Formula  Space group  System  measured  Functional  Result
Ba4Mo3O10  I4/mmm  -  -  r²SCAN  mean surface energy of the equilibrium morphology 0.85 J m-2; area fraction of the dominant facet family in the Wulff shape 53 %; flatness of the crystal's equilibrium form 2.16; elongation of the Wulff shape 1; sphericity of the equilibrium crystal shape 0.81; 5 nm particle formation energy -2.559 eV/atom
tetragonal Ba3TiO5  P4/mmm, tetragonal  -  -  r²SCAN  mean surface energy of the equilibrium morphology 0.61 J m-2; area fraction of the dominant facet family in the Wulff shape 42 %; flatness of the crystal's equilibrium form 1.44; elongation of the Wulff shape 1; sphericity of the equilibrium crystal shape 0.84; 5 nm particle formation energy -3.064 eV/atom
hexagonal Li6Ca2Rh6As7  P-6, hexagonal  face: (0 0 1)  -  r²SCAN+rVV10  mean surface energy of the equilibrium morphology 1.14 J m-2; flatness of the crystal's equilibrium form 1.06; elongation of the Wulff shape 1; sphericity of the equilibrium crystal shape 0.95; 5 nm particle formation energy -0.609 eV/atom; contribution of {0001} to the surface area of the equilibrium crystal shape (ECS) 8 %
alpha-Fe2O3  R-3c  -  mean surface energy = 1.357 J/m² (haematite, surface free energy in vacuo)  r²SCAN  mean surface energy of the equilibrium morphology 1.30 J m-2; area fraction of the dominant facet family in the Wulff shape 39 %; flatness of the crystal's equilibrium form 1; elongation of the Wulff shape 1.03; sphericity of the equilibrium crystal shape 0.96; 5 nm particle formation energy -1.586 eV/atom
tetragonal Y3Ru4Si4  I4/mmm, tetragonal  -  -  r²SCAN  mean surface energy of the equilibrium morphology 1.40 J m-2; area fraction of the dominant facet family in the Wulff shape 48 %; flatness of the crystal's equilibrium form 2.31; elongation of the Wulff shape 1; sphericity of the equilibrium crystal shape 0.83; 5 nm particle formation energy -0.693 eV/atom
orthorhombic HfGeTe4  Cmc21, orthorhombic  -  -  r²SCAN+D4  mean surface energy of the equilibrium morphology 0.28 J m-2
tetragonal CsTa68S8  P4/mmm, tetragonal  -  -  r²SCAN  mean surface energy of the equilibrium morphology 0.38 J m-2; area fraction of the dominant facet family in the Wulff shape 88 %; flatness of the crystal's equilibrium form 13.57; elongation of the Wulff shape 1; sphericity of the equilibrium crystal shape 0.37
trigonal Zn3N2  P-3m1, trigonal  face: (0 1 1)  -  r²SCAN  mean surface energy of the equilibrium morphology 0.56 J m-2; area fraction of the dominant facet family in the Wulff shape 56 %; flatness of the crystal's equilibrium form 2.43; elongation of the Wulff shape 1; sphericity of the equilibrium crystal shape 0.76; 5 nm particle formation energy 0.085 eV/atom
monoclinic Na5TlC12(BH4)2  P21/m, monoclinic  -  -  r²SCAN+rVV10  mean surface energy of the equilibrium morphology 0.43 J m-2; area fraction of the dominant facet family in the Wulff shape 77 %; flatness of the crystal's equilibrium form 7.48; 5 nm particle formation energy -0.090 eV/atom
monoclinic Ba5Ag6C32  P2/m, monoclinic  -  -  r²SCAN+rVV10  mean surface energy of the equilibrium morphology 0.77 J m-2; area fraction of the dominant facet family in the Wulff shape 69 %; flatness of the crystal's equilibrium form 5.48; elongation of the Wulff shape 1.04; sphericity of the equilibrium crystal shape 0.60; 5 nm particle formation energy 0.056 eV/atom
tetragonal Co4NbTe4  I4/m, tetragonal  -  -  r²SCAN  mean surface energy of the equilibrium morphology 0.25 J m-2; area fraction of the dominant facet family in the Wulff shape 88 %; flatness of the crystal's equilibrium form 1; elongation of the Wulff shape 3.99; sphericity of the equilibrium crystal shape 0.70; 5 nm particle formation energy -0.100 eV/atom
hexagonal Nb3InC2  P63/mmc, hexagonal  -  -  r²SCAN  mean surface energy of the equilibrium morphology 2.05 J m-2; area fraction of the dominant facet family in the Wulff shape 33 %; flatness of the crystal's equilibrium form 1; elongation of the Wulff shape 1.05; sphericity of the equilibrium crystal shape 0.94; 5 nm particle formation energy -0.357 eV/atom
ZrO2  Pbcn  -  ZrO2 (monoclinic, P21/c): mean surface energy = 2.9 J/m² (surface enthalpy, hydrated surface, averaged over facets, calorimetry on nanoparticles)  r²SCAN  mean surface energy of the equilibrium morphology 1.39 J m-2; flatness of the crystal's equilibrium form 1.06; elongation of the Wulff shape 1.04; sphericity of the equilibrium crystal shape 0.96; 5 nm particle formation energy -3.565 eV/atom
TiO2  Pbcn  -  TiO2 (rutile, P42/mnm): mean surface energy = 2.2 J/m² (calorimetry)  r²SCAN  mean surface energy of the equilibrium morphology 0.83 J m-2; area fraction of the dominant facet family in the Wulff shape 49 %; flatness of the crystal's equilibrium form 1.2; elongation of the Wulff shape 1.18; sphericity of the equilibrium crystal shape 0.92; 5 nm particle formation energy -3.204 eV/atom
orthorhombic TlCuS  Pnma, orthorhombic  -  -  r²SCAN+rVV10  mean surface energy of the equilibrium morphology 0.48 J m-2; area fraction of the dominant facet family in the Wulff shape 22 %; flatness of the crystal's equilibrium form 1.3; elongation of the Wulff shape 1.06; sphericity of the equilibrium crystal shape 0.94; 5 nm particle formation energy -0.274 eV/atom
monoclinic CsBiHf2S6  C2/m, monoclinic  -  -  r²SCAN+rVV10  mean surface energy of the equilibrium morphology 0.33 J m-2; area fraction of the dominant facet family in the Wulff shape 31 %; flatness of the crystal's equilibrium form 1.12; elongation of the Wulff shape 1.35; sphericity of the equilibrium crystal shape 0.87; 5 nm particle formation energy -1.352 eV/atom
rhombohedral La6WO12  R-3, rhombohedral  -  -  r²SCAN  mean surface energy of the equilibrium morphology 0.72 J m-2; area fraction of the dominant facet family in the Wulff shape 69 %; flatness of the crystal's equilibrium form 1.01; elongation of the Wulff shape 1; sphericity of the equilibrium crystal shape 0.86; 5 nm particle formation energy -3.403 eV/atom
tetragonal ZnAu2SnTe4  I-42m, tetragonal  face: (0 0 1)  -  r²SCAN+rVV10  mean surface energy of the equilibrium morphology 0.29 J m-2; area fraction of the dominant facet family in the Wulff shape 38 %; flatness of the crystal's equilibrium form 1.55; elongation of the Wulff shape 1; sphericity of the equilibrium crystal shape 0.90; 5 nm particle formation energy -0.077 eV/atom
Ta3V10S24  Cm  -  -  r²SCAN  mean surface energy of the equilibrium morphology 0.34 J m-2; area fraction of the dominant facet family in the Wulff shape 32 %; flatness of the crystal's equilibrium form 2.05; elongation of the Wulff shape 1; sphericity of the equilibrium crystal shape 0.84; 5 nm particle formation energy -1.081 eV/atom
tetragonal HfTi2O6  I41/amd, tetragonal  -  -  r²SCAN  mean surface energy of the equilibrium morphology 0.76 J m-2; area fraction of the dominant facet family in the Wulff shape 93 %; flatness of the crystal's equilibrium form 1; elongation of the Wulff shape 1.49; sphericity of the equilibrium crystal shape 0.84; 5 nm particle formation energy -3.368 eV/atom
Li2TiTaAl4  P4/mmm  face: (0 0 1)  -  r²SCAN  mean surface energy of the equilibrium morphology 1.36 J m-2; area fraction of the dominant facet family in the Wulff shape 24 %; flatness of the crystal's equilibrium form 1.42; elongation of the Wulff shape 1; sphericity of the equilibrium crystal shape 0.92; 5 nm particle formation energy -0.095 eV/atom
trigonal Co15Ni3Pb  P-3, trigonal  -  -  r²SCAN  mean surface energy of the equilibrium morphology 0.70 J m-2; area fraction of the dominant facet family in the Wulff shape 79 %; elongation of the Wulff shape 1
orthorhombic CaCu2O4  Ibam, orthorhombic  -  -  r²SCAN  mean surface energy of the equilibrium morphology 0.56 J m-2; area fraction of the dominant facet family in the Wulff shape 66 %; flatness of the crystal's equilibrium form 1.82; elongation of the Wulff shape 1.09; sphericity of the equilibrium crystal shape 0.80; 5 nm particle formation energy -1.371 eV/atom
monoclinic KSc5Hf2Se12  C2/m, monoclinic  -  -  r²SCAN+rVV10  mean surface energy of the equilibrium morphology 0.42 J m-2; area fraction of the dominant facet family in the Wulff shape 52 %; flatness of the crystal's equilibrium form 2.28; elongation of the Wulff shape 1.11; sphericity of the equilibrium crystal shape 0.79; 5 nm particle formation energy -1.722 eV/atom